{"compound": "Zn_Al defect near the interface between amorphous Al2O3 and the amorphous InGaZnO4 beneath it", "system": "0.4 Å from interface 2 in a-Al2O3, coordinated by 4 O", "method": "HSE06 hybrid DFT", "remark": "one site in one model; a metastable level; involves a charge at which the stack's own anions bond to each other; not converged with the cell's size; this method missed its lab check", "Fermi level above the amorphous InGaZnO4 VBM at which charge states +1 and 0 have equal formation energy [eV]": 1.27, "conduction band minimum of amorphous InGaZnO4 minus the (+1/0) charge transition level [eV]": 1.36, "Fermi level above the amorphous Al2O3 VBM at which charge states +1 and 0 have equal formation energy [eV]": 1.12, "conduction band minimum of amorphous Al2O3 minus the (+1/0) charge transition level [eV]": 4.32}
{"compound": "In on Si's site near the interface of amorphous SiO2 on amorphous InGaZnO4", "system": "0.2 Å into the amorphous SiO2 from interface 1, at a site bonded to 4 O", "method": "HSE06 hybrid DFT", "remark": "one site in one model; involves a charge at which the stack's own anions bond to each other; a charge may be bound only by the small cell; this method missed its lab check", "Fermi level above the amorphous InGaZnO4 VBM at which charge states +1 and 0 have equal formation energy [eV]": 0.26, "conduction band minimum of amorphous InGaZnO4 minus the (+1/0) charge transition level [eV]": 2.36, "Fermi level above the amorphous SiO2 VBM at which charge states +1 and 0 have equal formation energy [eV]": 0.66, "conduction band minimum of amorphous SiO2 minus the (+1/0) charge transition level [eV]": 6.82}
{"compound": "an O vacancy with added H near the interface of amorphous HfO2 on amorphous InGaZnO4", "system": "0.8 Å into the amorphous InGaZnO4 from interface 1", "method": "TASK", "remark": "one site in one model; a metastable level in HSE06; the glass itself may hold the carrier; the passivant doesn't stay bonded at the defect; includes a wider rearrangement of the stack; the same calculation in HSE06 missed its lab check", "Fermi level above the amorphous InGaZnO4 VBM at which charge states +2 and +1 have equal formation energy [eV]": 0.85}